Calculated properties

Q: What does rev-vdW-DF2 give for MoCl₅* + Si(CH₃)₃* → MoCl₄* + SiCl(CH₃)₃* on Mo(110) (remark: this method puts whole depositions too far uphill)?
A: The ΔrE for separately adsorbed species is 0.28 eV.

Q: What does rev-vdW-DF2//r2SCAN+rVV10 give for the reaction GeH3* → GeH2* + H* (decomposition of an adsorbed fragment; the group's H moves to a surface Ge atom that is bonded to its site, and its Ge atom bonds to a surface Ge atom that is bonded to its site) at neighbouring atoms of two dimers in one row (Ge-GeH3 and Ge-H) on otherwise clean Ge(001)-2×1 (2.56 nm² cell) (remark: not checked against measurements; a state with two lone dangling bonds may have a lower, spin-polarized form)?
A: The ΔrE is 0.21 eV.

Q: What does RPBE//r2SCAN+rVV10 give for the etch step *TaO + *Cl → TaOCl(g) (the Ta is an adatom, and takes Cl from the terrace) on Ta(110) with its terrace covered by 3.3 Cl per nm² (1.23 nm² surface cell) (remark: not checked against measurements)?
A: The ΔE_rxn before desorption of the products is 0.25 eV and the reaction energy to the most stable adsorbed product state found is -0.31 eV.

Task: estimate the r2SCAN+rVV10//rev-vdW-DF2 result for B2(a) → 2 B(a) on IrSi(011) (Si termination, b < a < c) (remark: not checked against measurements).
Answer: ΔrE for separately adsorbed species 1.21 eV

Task: estimate the RPBE//rev-vdW-DF2 result for cyclo[C(O)CCHCHCCHCHCH₂](ads) → CCHCHCCHCHCH₂CO(ads) on Rh(211) (remark: not checked against measurements).
Answer: ΔrE for separately adsorbed species -1.10 eV

Q: What does rev-vdW-DF2//r2SCAN+rVV10 give for the reaction [C6H6N]* + MoCl5 → Cl* + [C6H6N]MoCl4* at a full inhibitor layer of aniline (bound by aniline + OH* → C6H6N* + H2O; 2.3 per nm²) on hydroxylated m-ZrO₂(1̄11) slab carrying 4.5 bridging OH per nm² (1.33 nm² supercell) (remark: not checked against measurements; in the adsorbed product the ligand only bridges to the surface)?
A: The final-state energy with products adsorbed, relative to reactants at infinite separation is -1.60 eV.

Q: What does HSE06-D3(BJ)//r2SCAN+rVV10 give for the reaction O-H* + HfCpCl3 → O-HfCl3* + CpH (HfCpCl3 = trichloro(cyclopentadienyl)hafnium) on a-SiO₂ (4.1 OH/nm²) (1.45 nm² supercell) (remark: not checked against measurements; includes a surface proton's move; one patch of a glass that a learned potential made; the reference surface relaxed to a lower form; the slab has a lower form)?
A: The final-state energy with products adsorbed, relative to reactants at infinite separation is -1.21 eV, the energy of the separated products relative to the separated reactants is -0.45 eV and the energy cost of desorbing the volatile by-product is 0.77 eV.

Task: estimate the r2SCAN on r2SCAN+rVV10 geometries result for the reaction Ge-S + H2O → Ge-OH + H-S of one molecule with one Ge-S bond in vitreous GeS₂ (one bond selected for low ETS, r = 2.15 Å, CN(attacked Ge) = 3 S, CN(leaving S) = 2 Ge, θ(Ge–S–Ge) = 105°) (remark: the same calculation in r2SCAN+rVV10 missed its lab check on reaction energies; a learned potential made the glass; the attacked bond doesn't fully break).
Answer: reaction energy relative to the gas-phase molecule and the pristine glass (negative = exothermic) -0.63 eV

Q: What does rev-vdW-DF2 give for the surface reaction Mo(NH)Cl₃(ads) → Mo(HCl)NCl₂(ads) on Mo/N-terminated β-Mo₂N(001) (remark: this method puts whole depositions too far uphill; the program warned about an electronic state; a bond is so stretched that an adsorbate may be little more than its pieces)?
A: The ΔrE for separately adsorbed species is 2.07 eV.

Q: What does r2SCAN on r2SCAN+rVV10 geometries give for the reaction Si-OH + NH3 → Si-NH2 + H2O of one molecule with one Si-OH bond in amorphous SiO₂ (OH/Si = 1/6, modeled as Si₃₆O₇₅H₆) (site-averaged over 3 representative bonds) (remark: the same calculation in r2SCAN+rVV10 missed its lab check on reaction energies; the glass is a bond-switching model)?
A: The reaction energy ΔE (from the isolated molecule and bare glass, byproduct released as gas, negative if favorable) is 0.53 eV.

Task: estimate the optB88-vdW//rev-vdW-DF2 result for the reaction Cu(dmap)2* → Cu(dmap)* + dmap* on Cu(111) (dmap: 1-dimethylamino-2-propoxide) (remark: this method puts whole depositions too far uphill).
Answer: ΔrE for separately adsorbed species -0.40 eV

Q: What does r2SCAN+rVV10 give for the reaction MoO2Cl2 → MoO2Cl* + Cl* at a full inhibitor layer of butylphosphonic acid (bound by BuPO3H2 → PC4H10O3* + ½ H2; 5.4 per nm²), less one molecule per cell, on bare (110) face of tungsten (1.48 nm² supercell) (remark: not checked against measurements; other bonds change too; the inhibitors move aside, over an unknown barrier; the reference layer relaxed to a lower form)?
A: The final-state energy with products adsorbed, relative to reactants at infinite separation is -2.92 eV.

Task: estimate the rev-vdW-DF2 result for the reaction Al(CH3)2(Cp)* → Al(CH3)2* + (Cp)* on Al-terminated θ-CuAl2(001) (remark: this method puts whole depositions too far uphill).
Answer: ΔrE for separately adsorbed species -0.27 eV

Q: What does rev-vdW-DF2 give for SiHCl₃* dissociation to SiCl₃* + H* on the CoSi₂(110) surface exposing both Co and Si (remark: not checked against measurements)?
A: The ΔrE for separately adsorbed species is -0.87 eV.

Task: estimate the RPBE//r2SCAN+rVV10 result for the reaction EtOH → C2H5O* + H* (by C-H scission, with the H going to the surface's N; EtOH = ethanol) on pristine TiN(100) (1.16 nm² supercell) (remark: not checked against measurements).
Answer: final-state energy with products adsorbed, relative to reactants at infinite separation 1.33 eV

Q: What does RPBE//rev-vdW-DF2 give for the reaction of adsorbed MoBr with adsorbed H to give adsorbed Mo and adsorbed HBr on the Si-terminated (112) surface of tetragonal MoSi₂ (remark: this method puts whole depositions too far uphill)?
A: The ΔrE for separately adsorbed species is 2.48 eV.

Task: estimate the r2SCAN+rVV10//rev-vdW-DF2 result for the Al(CH₃)I₂* → AlI₂* + CH₃* step on the Al-terminated (110) facet of γ-TiAl (remark: this method puts whole depositions too far uphill; the slab's lower magnetic state isn't used).
Answer: ΔrE for separately adsorbed species 0.21 eV

Q: What does rev-vdW-DF2 give for the surface reaction SiH₃OCH(CH₃)₂(ads) → SiH₂OCH(CH₃)₂(ads) + H(ads) on C49-TiSi₂(021) with Si termination (lattice parameters a < c < b) (remark: not checked against measurements)?
A: The ΔrE for separately adsorbed species is -0.98 eV.

Q: What does HSE06-D3(BJ)//r2SCAN+rVV10 give for the reaction [C2H3O2]* + Mo(PhEt)2 → [C2H3O2]Mo(PhEt)* + PhEt (Mo(PhEt)2 = bis(ethylbenzene)molybdenum) at a full inhibitor layer of acetic acid (bound by AcOH + OH* → C2H3O2* + H2O; 5.4 per nm²), less one molecule per cell, on amorphous Al2O3 with 7.2 OH per nm² (1.11 nm² cell) (remark: not checked against measurements; one patch of a glass that a learned potential made; the reference layer relaxed to a lower form; the slab has a lower form)?
A: The energy of the separated products relative to the separated reactants is 1.28 eV.

Task: estimate the r2SCAN+rVV10//rev-vdW-DF2 result for the reaction CO* → C* + O* on Ni/Si-terminated NiSi(111) precovered with 13.0 Si per nm² (surface cell area 1.16 nm²) (remark: not checked against measurements; the surface itself rearranges).
Answer: ΔrE for separately adsorbed species -1.34 eV

Q: What does r2SCAN+rVV10 give for the reaction [C6H13S]* + HfCl4 → Cl* + [C6H13S]HfCl3 at a full inhibitor layer of hexanethiol (bound by HexSH + OH* → C6H13S* + H2O; 4.2 per nm²), less one molecule per cell, on a-HfO₂ (6.7 OH/nm²) (1.19 nm² supercell) (remark: not checked against measurements; in the adsorbed product the ligand only bridges to the surface; one patch of a glass that a learned potential made)?
A: The final-state energy with products adsorbed, relative to reactants at infinite separation is -1.24 eV.

Task: estimate the optB88-vdW//r2SCAN+rVV10 result for the reaction N-[C2H6ClSi]* + HfCl4 → N-HfCl3* + [C2H6ClSi]Cl at a full inhibitor layer of dichlorodimethylsilane (bound by SiMe2Cl2 + H* → SiC2H6Cl* + HCl; 2.6 per nm²), less one molecule per cell, on amorphous Si₃N₄ film surface with NH₂ and NH site densities of 4.3 and 4.3 nm⁻², respectively (1.16 nm² supercell) (remark: not checked against measurements; its edge-sharing tetrahedra may be unusually reactive; one patch of a glass that a learned potential made; the slab has a lower form).
Answer: energy of the separated products relative to the separated reactants 0.59 eV

Q: What does rev-vdW-DF2 give for the elementary step Hf(N(CH₃)₂)(ads) → Hf(ads) + N(CH₃)₂(ads) on the mixed Hf/N-terminated HfN(100) surface (remark: this method puts whole depositions too far uphill; the program warned about an electronic state)?
A: The ΔrE for separately adsorbed species is 0.92 eV.

Q: What does rev-vdW-DF2 give for loss of one H atom from adsorbed CH₂C(CH₂)NH₂ to the surface, forming CH₂C(CH₂)NH* and H*, on Si-terminated NiSi₂(111) (remark: not checked against measurements)?
A: The ΔrE for separately adsorbed species is -0.28 eV.

Q: What does r2SCAN+rVV10//rev-vdW-DF2 give for Me-amd loss from adsorbed Al(Me-amd)Cl₂, giving AlCl₂* + Me-amd*, on Al/Ni-terminated NiAl(110) (Me-amd: N,N'-dimethylacetamidinate) (remark: this method puts whole depositions too far uphill)?
A: The ΔrE for separately adsorbed species is 0.35 eV.

Q: What does rev-vdW-DF2 on r2SCAN+rVV10 geometries give for the reaction Si-O + H2 → Si-H + H-O of one molecule with one Si-O bond in borophosphosilicate glass with three B and two P to 14 Si (modelled as Si28B6P4O75) (at one 1.61 Å bond picked for a low transition state, with the attacked Si bonded to 4 O, and the leaving O to 2 Si at an angle of 149° to the bond) (remark: the same calculation in r2SCAN+rVV10 missed its lab check on reaction energies; the glass is a bond-switching model)?
A: The reaction energy relative to the gas-phase molecule and the pristine glass (negative = exothermic) is 0.92 eV.

Task: estimate the optB88-vdW//rev-vdW-DF2 result for the H-transfer step from adsorbed CH₃CH₂NHCH₃ to the Ni(111) surface, CH₃CH₂NHCH₃* → CH₃NHCH₂CH₂* + H* (remark: not checked against measurements).
Answer: ΔrE for separately adsorbed species 0.13 eV

Q: What does r2SCAN+rVV10 give for the reaction C5H9O2* → C5H9O* + O* at a full inhibitor layer of pivalic acid (bound by tBuCOOH → C5H9O2* + ½ H2; 3.8 per nm²) on bare (0001) face of ruthenium (1.57 nm² supercell) (remark: this method missed its lab check on layers' densities and losses; the products may lie far above their lowest places)?
A: The reaction energy with products adsorbed is 0.44 eV.

Task: estimate the rev-vdW-DF2 result for the reaction TaI5* + H* → TaI4* + HI* on Al-terminated Al3Ta(110) (remark: this method puts whole depositions too far uphill).
Answer: ΔrE for separately adsorbed species 0.03 eV

Task: estimate the HSE06-D3(BJ)//r2SCAN+rVV10 result for the reaction SiMe3(NMe2) → SiMe3* + NMe2* (SiMe3(NMe2) = (dimethylamino)trimethylsilane) on amorphous Ta2O5 with 4.7 OH per nm² (1.27 nm² cell) (remark: not checked against measurements; one patch of a glass that a learned potential made; the slab has a lower form).
Answer: final-state energy with products adsorbed, relative to reactants at infinite separation -1.42 eV

Task: estimate the RPBE//rev-vdW-DF2 result for the reaction cyclo[CH(SiI)CHCHCHCH]* → cyclo[CH(Si)CHCHCHCH]* + I* on Ni-terminated δ-Ni2Si(100) (axes b < a < c) (remark: not checked against measurements).
Answer: ΔrE for separately adsorbed species -0.91 eV

Q: What does rev-vdW-DF2 on r2SCAN+rVV10 geometries give for the reaction Si-O + H2 → Si-H + H-O of one molecule with one Si-O bond in Si₂₇C₁₈O₄₅H₅₄ model of organosilicate glass (SiCOH) with a methyl-to-silicon ratio of 2:3 (attack at the Si of one SiO4 unit, 1.61 Å bond taken as typical, leaving O shared by 2 Si with a bridging angle of 145°) (remark: the same calculation in r2SCAN+rVV10 missed its lab check on reaction energies; the glass is a bond-switching model)?
A: The reaction energy relative to the gas-phase molecule and the pristine glass (negative = exothermic) is 1.23 eV.